Computed values

Formula  System  Functional  Remark  Result
N on Si's site near the interface of SiO2 on Si0.75Ge0.25(001) strained to Si  2.4 Å into the Si0.75Ge0.25 from interface 1  HISS  one site in one model; includes a wider rearrangement of the stack; the same calculation in HSE06 missed its lab check  ε(+1/0) − E_VBM, Si0.75Ge0.25 0.03 eV; ε(0/-1) − E_VBM, Si0.75Ge0.25 0.95 eV
interstitially incorporated Ge close to where the HfO2/SiO2 stack meets a strained Si0.75Ge0.25(001) layer pseudomorphic to Si  0.9 Å into the Si0.75Ge0.25 from interface 4, the lower (001) face of Si0.75Ge0.25 against SiO2, bonded to 3 O at charge +2, bonded to 2 Si at charge -1  DFT-HSE06  one site in one model; one charge is only metastable; its depth differs with its charge; this method missed its lab check  ε(+2/0) − E_VBM, Si0.75Ge0.25 -0.17 eV; Ec − E(+2/0), Si0.75Ge0.25 1.09 eV; defect level (+2/0) above EV of a-HfO2 3.33 eV; energy from the +2/0 transition level up to the amorphous HfO2 CBM 2.23 eV; defect level (+2/0) above EV of a-SiO2 3.90 eV; energy from the +2/0 transition level up to the amorphous SiO2 CBM 3.58 eV